First-principles data

crystal & symmetry & case & functional & result & experimental value \\
\hline
Hf$_3$Os$_2$Bi$_2$(001) surface & I4/mmm, No. 139 & - & DFT (r2SCAN) & surface energy per unit area 0.07 J m-2 & - \\
TaW & Fd-3m & - & DFT (r2SCAN) & mass density 18.07 g cm⁻³; energy relative to competing phases 39 meV per atom; cohesive energy 8.03 eV per atom; DOS(E$_F$) 0.73 per eV per atom & - \\
Li$_2$HgBr$_4$ & Fd$\bar{3}$m, No. 227 & - & r2SCAN+rVV10 & shear modulus G 8 GPa; elastic modulus (E) 21 GPa & - \\
Nd$_3$Er$_4$Pt$_3$ & P6$_3$mc, No. 186 & - & DFT (r2SCAN) & shear modulus G 17 GPa; elastic modulus (E) 48 GPa & - \\
K$_2$Mo$_6$Se$_3$S$_3$ & P$\bar{6}$, No. 174 & - & r2SCAN+rVV10 & mass density 5.40 g cm⁻³; energy relative to competing phases 2 meV per atom; cohesive energy 4.82 eV per atom; DOS(E$_F$) 0.01 per eV per atom & - \\
Cs2W2O7 & P21/c & - & hybrid DFT (HSE06) & calculated band gap E$_g$ 4.05 eV & - \\
Ga$_7$AlO$_{12}$(3$\bar{2}$$\bar{1}$2) surface & R$\bar{3}$, No. 148 & - & r2SCAN+rVV10 & surface energy per unit area 1.76 J m-2 & - \\
MgB$_2$C$_2$ & Cmce, No. 64 & - & r2SCAN+rVV10 & bulk modulus B$_0$ 167 GPa & - \\
AgBiSe2 & Fd-3m & (100) surface & the study of adsorption in HSE06+D4 (starting from r2SCAN's structures) & HSE06+D4 adsorption energy of oxygen 2.06 eV; HSE06+D4 adsorption energy of sulfur 0.53 eV; HSE06-D4 adsorption energy of O relative to that of S 1.53 eV & - \\
AgCu$_4$O$_5$ & I4/m, No. 87 & - & r2SCAN+rVV10 & shear modulus G 36 GPa; elastic modulus (E) 99 GPa & - \\
ScNiB$_3$ & Cmcm, No. 63 & - & DFT (r2SCAN) & average volume per atom 9.2 Å^3/atom & - \\
zinc-blende MgSe & F-43m & - & r2SCAN+rVV10 & E$_f$ -1.45 eV per atom & MgSe (NaCl type (B1), Fm-3m): formation enthalpy = -272 kJ/mol (298 K) \\
Nb$_4$KrF$_{22}$ & P$\bar{1}$, No. 2 & - & r2SCAN+rVV10 & E$_f$ -2.99 eV per atom & - \\
Ca$_2$PbF$_6$ & I4/mmm, No. 139 & - & r2SCAN+rVV10 & E$_f$ -3.70 eV per atom & - \\
Zr$_2$FeH$_5$ & P4/ncc, No. 130 & - & DFT (r2SCAN) & highest magnetic moment on any atom 1.64 μB; saturation magnetic polarisation J$_s$ 0.00 T; absolute DOS spin polarization at E$_F$ 0.00 %; E(lowest non-FM order) − E(FM) -66 meV per magnetic atom & - \\
Hf$_4$Ir$_2$Pd$_2$Sn$_2$SbAs & C2, No. 5 & $\mathrm{He_{i}}$ center & DFT (r2SCAN) & binding energy of a single interstitial He atom -1.03 eV; volume occupied by a single inserted He atom 2.8 Å³; Δμ$_{tot}$ of the cell upon incorporation of a single He atom 0.00 μB & - \\
olivine dimagnesium silicate & - & - & DD-r2SCANH & calculated band gap E$_g$ 9.03 eV & optical gap = 7.5 eV (forsterite, single crystal, onset of absorption, possibly excitonic, band gap may be higher, optical transmission) \\
dimorphite (tetraarsenic trisulfide) & Pnma, No. 62 & - & DFT (r2SCAN) & shear modulus G 4 GPa; elastic modulus (E) 9 GPa & - \\
Ba$_2$PtSe & R$\bar{3}$m, No. 166 & - & DFT (r2SCAN) & E$_f$ -1.56 eV per atom & - \\
barium thorium oxide & Pnma, No. 62 & - & DFT (r2SCAN) & E$_f$ -3.63 eV per atom & - \\
Si$_2$AsH$_4$ & R$\bar{3}$, No. 148 & - & DFT (r2SCAN) & calculated band gap E$_g$ 3.54 eV & - \\
ScSbS$_3$ & P2$_1$/m, No. 11 & - & DD-RSH-CAM with spin-orbit coupling & calculated band gap E$_g$ 1.50 eV & - \\
NaAgSnTe$_2$(100) surface & Pnma, No. 62 & - & r2SCAN+rVV10 & surface energy per unit area 0.26 J m-2 & - \\
Hf$_4$Ta$_4$C$_7$ & R3m, No. 160 & ISPIN = 1 & DFT (r2SCAN) & mass density 13.55 g cm⁻³; cohesive energy 8.26 eV per atom; DOS(E$_F$) 0.234 per eV per atom & - \\
BaPdSi & P213 & (100) surface & DFT (r2SCAN) & surface energy per unit area 0.97 J m-2 & - \\
Zr$_5$PdGe$_2$(130) surface & Cmcm, No. 63 & - & DFT (r2SCAN) & E$_{vac}$ − E$_F$ 3.86 eV & - \\
Cs$_7$CuPt$_4$Br$_8$Cl$_{16}$ & Cmm2, No. 35 & - & HSEsol & average volume per atom 31.3 Å^3/atom & - \\
NaSr5GeSe5 & Amm2 & - & DFT (r2SCAN) & E$_f$ -1.96 eV per atom & - \\
Mg7RuMo16O56 & P1 & - & hybrid DFT (HSE06) & E$_f$ -2.07 eV per atom & - \\
K$_4$LaBi$_3$S$_8$ & R$\bar{3}$m, No. 166 & - & r2SCAN+rVV10 & average volume per atom 27.0 Å^3/atom & - \\
ZrZnSb$_2$ & Pmmn, No. 59 & - & DFT (r2SCAN) & E$_f$ -0.48 eV per atom & - \\
InAlP$_2$ & I$\bar{4}$2d, No. 122 & $\mathrm{Ca_{Al}}$ center & r2SCAN, against HSE06's band edges & calcium acceptor ionization energy 0.54 eV; depth of the defect's deepest level from the nearer band edge 0.54 eV & - \\